Compound, System, Theory, Remark, Transition-state Ni–C bond length for the bond being broken [angstrom], "Rigid-slab imaginary frequency at the first-order saddle point, given as a positive number [cm^-1]", net Bader charge of the adsorbate at the transition state [e], Zero-point vibrational energy correction to the forward reaction barrier [eV]
reaction Ni(EtCp)2* → Ni(EtCp)* + (EtCp)* on Al-terminated Ni2Al3(10-11), -, rev-vdW-DF2, DFT didn't follow the whole path; the saddle is mainly another motion than the bond's breaking, 2.20, 65, -1.90, -0.14
reaction Ni(CH2CHCH2)(Cp)* → Ni(CH2CHCH2)* + (Cp)* on Ni/Si-terminated NiSi(111) precovered with 2.6 H per nm², simulation cell of 1.16 nm² in the surface plane, rev-vdW-DF2, "the barrier may be too high, as the path starts above the reactants' lowest state; the layer rearranges into a higher form than its reference, and a lower one may exist; DFT didn't follow the whole path", 2.12, 94, -0.66, -0.04